PBEsol run on Zn3NiMn2 [P4/mmm] finished: density of states within about 0.2 eV of the Fermi level = 0.655 states/eV per atom, spin polarisation near the Fermi level = -43.93 %, largest spin moment on one atom = 2.814 μB, magnetocrystalline anisotropy (positive for an easy axis) = 0.089 meV/atom, magnetocrystalline anisotropy per volume (positive for an easy axis) = 1.148 MJ/m³, orbital moment of the most magnetic element = 0.013 μB
r2SCAN run on MoP2 [P6/mmm] (remark: doubtful) finished: mean Fermi velocity = 5.783 10⁵ m/s
PBEsol+DMFT run on Pt2Rh3Co3 [Pmm2] finished: largest lasting moment of a d shell in the paramagnet = 1.260 μB, largest instantaneous moment of a d shell = 1.810 μB, mass enhancement of the quasiparticles = 2.341
rev-vdW-DF2 run on MgCd2ZnO4 [Pmm2] finished: energy of formation = -1.5 eV/atom
r²SCAN+rVV10 run on W3VSe5Te3 [P3m1] finished: density of states within about 0.4 eV of the Fermi level = 0.434 states/eV per atom, spin polarisation near the Fermi level = 24.91 %, largest spin moment on one atom = 1.450 μB
HSE06 run on V3CrP4 [Pm] finished: volume = 13 Å³/atom
PBEsol+DMFT run on LaY2Co2B2P3 [I4/mmm] finished: largest lasting moment of a d shell in the paramagnet = 0.314 μB, largest instantaneous moment of a d shell = 1.352 μB, mass enhancement of the quasiparticles = 1.482
Stillinger-Weber (force field) run on Zn7CdS7Se [P3m1] finished: volume = 21 Å³/atom
rev-vdW-DF2 run on TiNBr [R-3m], -0.75% biaxial strain in the (0001) plane finished: calculated smallest direct gap = 1.133 eV
PBEsol run on C6H11I3N2O [P2_1/c] finished: calculated smallest direct gap = 2.105 eV
PBEsol run on Ag9Au [P4/m] finished: volume = 17 Å³/atom
r²SCAN+SOC run on LuC2 [C2/m] finished: density of states within about 0.2 eV of the Fermi level = 0.088 states/eV per atom
PBE0 run on SnHf4S3Se7 [P3m1], +1.6% uniaxial strain parallel to [1-100] finished: calculated band gap = 1.6 eV
vdW-DF3-opt2 run on TiNbGe2Si2 [F222] finished: volume = 15 Å³/atom
PET-OMAD-S (machine-learned potential) run on Ag6Au2P [Immm] finished: lowest optical phonon at the zone centre (negative if imaginary) = -32.26 cm⁻¹
PBEsol run on RhCo3Pt2 [Pmm2] finished: volume = 13 Å³/atom
LDA run on AgPtCuAl5 [P4mm] (remark: doubtful: it includes the strain energy of another functional's geometry) finished: energy of formation = -0.3 eV/atom
r²SCAN+rVV10 run on SnZn7Se4Te4 [Pm] finished: calculated band gap = 0.0 eV
LDA run on Ni7Rh [Fm-3m], -0.8% biaxial strain parallel to (001) finished: net moment = 0.6 μB/atom
r²SCAN+D3(BJ) run on α-tetrathiafulvalene (C6H4S4), at p = 2 GPa finished: calculated smallest direct gap = 1.174 eV
r2SCAN run on NiAg7 [C2/m] finished: volume = 16 Å³/atom
PET-OMat-S (machine-learned potential) run on VTa2TiC3 [R3m] finished: elastic constant C44 = 52.25 GPa, Poisson's ratio (Hill average) = 0.310, longitudinal speed of sound in a polycrystal = 5.915 km/s, transverse speed of sound in a polycrystal = 3.101 km/s, elastic Debye temperature = 455.2 K
r2SCAN run on CoCeSi2 [Cmcm] finished: density = 6.392 g/cm³, mean distance to the nearest neighbour = 2.466 Å, lattice constant a = 4.048 Å, lattice constant b = 16.37 Å, lattice constant c = 4.003 Å, mean distance from the Ce site to its 15 nearest neighbours = 3.103 Å
LDA run on CoN [F-43m] finished: density of states within about 0.2 eV of the Fermi level = 0.694 states/eV per atom, mean Fermi velocity = 5.118 10⁵ m/s